First-principles data

* Ag2CuIS3Te [No. 8]: PBE formation energy -0.1 eV/atom